Calculated properties

optB88-vdW predicts that rhombohedral NiCo(10-10) surface [No. 166] (t_film = 3.5 Å) has a surface formation energy of 2.90 J/m2.

TPSS gives the (100) surface of CsCNS [Pnma] (4.1 Å film) (remark: doubtful: it includes the strain energy of another functional's geometry) a surface formation energy of 0.04 J/m2.

DFT-LDA predicts that the (110) surface of MgCuSn [F-43m] (10.9 Å film) (remark: doubtful: it includes the strain energy of another functional's geometry) has a surface formation energy of 1.04 J/m2.

GGA-PBE predicts that the (100) surface of FeB-type TiSi [Pnma] (13.1 Å film) has a surface formation energy of 2.33 J/m2.

GGA-PBE predicts that rhombohedral TaVC2(11-20) surface [No. 166] (t_film = 7.7 Å) has a surface formation energy of 3.20 J/m2.

DFT-LDA predicts that orthorhombic germanium telluride(0 0 1) surface [No. 62] (t_film = 6.4 Å) (remark: doubtful: it includes the strain energy of another functional's geometry) has a surface formation energy of 0.56 J/m2.

GGA-PBE predicts that tetragonal hafnium oxide(1 0 0) surface (t_film = 14.4 Å) has a surface formation energy of 0.90 J/m2.

revPBE predicts that the (001) surface of EuTe [Fm-3m] (6.4 Å film) (remark: doubtful: it includes the strain energy of another functional's geometry) has a surface formation energy of 0.14 J/m2.

WC gives alpha-titanium(0001) surface [No. 194] (t_film = 11.5 Å) (remark: doubtful: it includes the strain energy of another functional's geometry) a surface formation energy of 2.14 J/m2. When Ti (P63/mmc) is measured, the mean surface energy is 1.7 J/m².

DFT-LDA gives orthorhombic ReTa(1 0 0) surface [No. 65] (t_film = 6.3 Å) a surface formation energy of 3.84 J/m2.

PBE+D3 predicts that the (11-20) surface of GaBSb2 [P3m1] (7.9 Å film) (remark: doubtful: it includes the strain energy of another functional's geometry) has a surface formation energy of 0.50 J/m2.

PW91 gives orthorhombic ordered RuP0.5As0.5(0 1 0) surface [No. 31] (t_film = 11.2 Å) (remark: doubtful: it includes the strain energy of another functional's geometry) a surface formation energy of 1.69 J/m2.